Simulation summary

Ca4H3F5 [P-43m, no. 215] was studied in MS2, where its harmonic average of the effective mass of holes over crystal directions equals 2.101 m₀ and its energy relative to the composition-weighted average of CaF2 and CaH2 in their Fm-3m forms equals 3.173 meV per atom.
Within LDA, Li4CuNF2 [Immm, no. 71] is found to have a harmonic average of the effective mass of holes over crystal directions of 0.891 m₀.
Within mBJ, Cd2ZnHgTe4 [Pm, no. 6] is found to have a harmonic average of the effective mass of holes over crystal directions of 0.301 m₀.
Within LDA, Ba2SbCl [R-3m] is found to have a harmonic average of the effective mass of holes over crystal directions of 0.502 m₀.
Within TASK, SrCa4CdTe6 [C2/m, no. 12] is found to have a harmonic average of the effective mass of holes over crystal directions of 0.436 m₀.
AgAlGeO4 [I-4, no. 82] was studied in r²SCAN (remark: doubtful), where its harmonic average of the effective mass of holes over crystal directions equals 3.687 m₀.
MgCdZn2S4 [I-42m, no. 121] was studied in PBEsol, where its harmonic average of the effective mass of holes over crystal directions equals 0.453 m₀, its VRH shear modulus G equals 24.24 GPa, its Young's modulus E in the Hill approximation equals 65.00 GPa, its stiffness matrix element C11 equals 85.14 GPa and its stiffness matrix element C12 equals 58.21 GPa.
Within LDA, InSeS [P21/c, no. 14] is found to have a harmonic average of the effective mass of holes over crystal directions of 0.725 m₀.
Within PBEsol, Mg4ZnS3Se2 [R3m, no. 160] is found to have a harmonic average of the effective mass of holes over crystal directions of 0.432 m₀, a VRH shear modulus G of 18.69 GPa, a Young's modulus E in the Hill approximation of 50.49 GPa, a stiffness matrix element C11 of 88.57 GPa and a stiffness matrix element C12 of 43.54 GPa.
BaAl2SnO6 [R-3, no. 148] was studied in r²SCAN, where its harmonic average of the effective mass of holes over crystal directions equals 1.748 m₀ and its highest Gamma-point phonon wavenumber of the calculated cell equals 638.6 1/cm.
Within r2SCAN+SOC, BaCaPF [P4/nmm, no. 129] is found to have a harmonic average of the effective mass of holes over crystal directions of 1.817 m₀.
Within r²SCAN, KNaTiWN4 [I-4] is found to have a harmonic average of the effective mass of holes over crystal directions of 1.289 m₀, a highest Gamma-point phonon wavenumber of the calculated cell of 1018 1/cm and an energy relative to the composition-weighted average of K2TiWN4 and Na2TiWN4 in their I-4 forms of 22.90 meV per atom.
SrZrP2O8 [C2/m] was studied in r2SCAN+D3(BJ) (remark: doubtful), where its harmonic average of the effective mass of holes over crystal directions equals 5.499 m₀.
Within AK13, CsMg2Cd2P3 [P4mm, no. 99] is found to have a harmonic average of the effective mass of holes over crystal directions of 1.004 m₀.
Within SG4, MgCd2ZnTe4 [Amm2, no. 38] is found to have a harmonic average of the effective mass of holes over crystal directions of 0.212 m₀.
CaYCuS3 [C2/m, no. 12] was studied in PBEsol, where its harmonic average of the effective mass of holes over crystal directions equals 0.476 m₀, its VRH shear modulus G equals 36.28 GPa, its Young's modulus E in the Hill approximation equals 91.52 GPa, its Poisson's ratio from the Hill-averaged bulk and shear moduli equals 0.261 and its vL (polycrystal) equals 5.324 km/s.